According to rVV10, a sheet of ordered NiSe₀.₅S₁.₅ (P3̄m1) (2 layers thick) has a cleavage energy of 0.66 J m⁻².
According to rVV10, a sheet of WSnS₄ (Cm) (2 layers thick) has a cleavage energy of 0.42 J m⁻².